First-principles data

cubic GaAs (F-43m), Te_As substitutional defect at a 90° Shockley partial with Ga core, Burgers vector 1/6⟨112⟩, line along ⟨110⟩, glide plane (111), core structure: glide set, with the double-period reconstruction, one defect per 16.0 Å of line by r2SCAN => nearest-neighbour distance of Te in the bulk, charge state +1 2.68 Å, Löwdin partial charge of Te in the bulk for the +1 charge state 0.30 e
hexagonal InN, oxygen atom occupying a nitrogen lattice site (O_N), +1 charge state, excluding phonon scattering by free carriers, isotropic average by PBEsol (partly with r2SCAN force constants) + T-matrix and Boltzmann transport (remark: the same calculation in r2SCAN missed its lab check on dopants that give free carriers; the defect's scattering is probably a little low; the host's gap nearly or wholly closes in this functional) => κ_L at 300 K with 1 × 10¹⁷ defects/cm³ 112 W m-1 K-1, lattice thermal conductivity at 300 K for a defect concentration of 1 × 10¹⁸ cm⁻³ 112 W m-1 K-1, lattice thermal conductivity (LTC) with 1 × 10^19 defects/cm^3 at T = 300 K 110 W m-1 K-1, κ_latt(300 K) at a defect concentration of 1×10²⁰ cm⁻³ 93.4 W m-1 K-1, lattice thermal conductivity κ_L (300 K, 1e21 defects/cm³) 51.3 W m-1 K-1
In₂O₃(111) (bixbyite, hydroxylated, bridging OH: 3.4 nm⁻²), surface O atom (bonded to 3 In; 0.8 Å below the surface's top heavy atom; one of 9 alike) by HSE06 ΔSCF on r2SCAN+rVV10 geometries => O 1s BE (vs. E_vac, one-point calibration to experiment) 533.61 eV, ΔBE(O 1s) vs. the substrate peak -0.21 eV
reaction Ni(iPr-dad)* → Ni* + iPr-dad* on Ni(111), iPr-dad: 1,4-diisopropyl-1,4-diazabutadiene by rev-vdW-DF2 => Ni–N distance in the transition state, breaking bond 2.70 Å, absolute value of the transition-state imaginary frequency, frozen slab 75 cm-1, net Bader charge on the adsorbate in the activated complex -0.44 e, zero-point vibrational energy correction to the forward reaction barrier -0.03 eV
amorphous carbon-doped silicon oxide (SiCOH) with a methyl/Si molar ratio of one third (represented by Si₃₀C₁₀O₅₅H₃₀), one triplet O2 molecule, bottleneck aperture in one simulation box, ringed by 11 Si and 11 O atoms, centered 1.31 Å from the closest atom of the empty glass, 2.35 Å O-to-H closest contact by r2SCAN on r2SCAN+rVV10 geometries (remark: not checked against measurements; the glass is a bond-switching model; the search can miss sites where the gas takes an electron or reacts) => activation energy for permeation, from the gas phase to the top of the easiest path through the glass 0.53 eV, overall diffusion barrier along the optimal minimum-energy path (MEP) through the glass, referenced to the lowest-energy site 0.61 eV
Li + Ni system (two neutral atoms in free space), lab energies for Li on stationary Ni, classical scattering off the repulsive wall of the lowest electronic state found by scalar-relativistic r2SCAN (remark: not checked against measurements) => stopping cross section due to elastic nuclear collisions at 112 eV 29.9 eV Å², stopping cross section due to elastic nuclear collisions at 335 eV 46.3 eV Å², stopping cross section due to elastic nuclear collisions at 1118 eV 63.6 eV Å², stopping cross section due to elastic nuclear collisions at 3355 eV 73.9 eV Å²
gas-phase dissociation SiF2(NHMe)⁻ → SiF2 + NHMe⁻ by ωB97M-V//ωB97X-D3(BJ) (remark: not checked against measurements) => D(0 K) 3.54 eV
cubic W (Im-3m), oxygen diffusing interstitially, in 1 bar H₂O + 1 bar H₂, dilute limit assumed, compound phases excluded by r2SCAN + harmonic transition-state theory (remark: this method missed its lab check on diffusivities) => base-10 logarithm of the permeability in atoms per meter per second at 100 °C -24.9, base-10 logarithm of the permeability in atoms per meter per second at 400 °C -4.8, base-10 logarithm of the permeability in atoms per meter per second at 800 °C 4.7
the first transition state in the aqueous oxidation of the Si-H bond of Si(SiH3)(PH2)(OH)-H (a cluster model of silicon with phosphorus) by H2O2, 3 further explicit waters, etchant at 1 mol/L, multistep oxidation; at this point: Si-O forms and H transfer by B3LYP-D4/C-PCM => silicon–hydrogen separation along the bond to the leaving group 1.531 Å, unsigned wavenumber of the imaginary mode 353 cm-1, length of the forming Si–O bond 2.009 Å, bond angle between the attacking and departing groups 173 °
3C-SiC, copper atom occupying a carbon lattice site (Cu_C), charge state +3, off-site Cu (interstitial–vacancy-like), free-carrier scattering neglected, defect concentration 1×10²⁰ cm⁻³, 300 K, RTA by PBEsol (partly with r2SCAN force constants) + T-matrix and Boltzmann transport (remark: the same calculation in r2SCAN missed its lab check on dopants that give free carriers; the defect's scattering is probably a little low; may not be converged in the phonon mesh; from a small supercell, whose images affect the defect strongly) => frequency at which the cumulative κ_L reaches 50% of its total 1.8 THz, phonon mean free path at 50% cumulative thermal conductivity 2700 nm
gaseous CFI2, name: fluorodiiodomethyl radical by PBE0-D3(BJ)//ωB97X-D3(BJ) (remark: not checked against measurements) => ionization energy without geometry relaxation 8.24 eV, vertical EA 1.06 eV, adiabatic electron affinity (AEA) 2.36 eV, vertical electron detachment energy of the anion 3.22 eV
α-Si3N4 (P31c), Ca on Si's site, on the 6c site with 4 N neighbours at a mean 1.74 Å by DD-RSH-CAM => Ca–N nearest-neighbour bond length for charge -2 2.24 Å, displacement of Ca from the lattice site in charge state -2 1.98 Å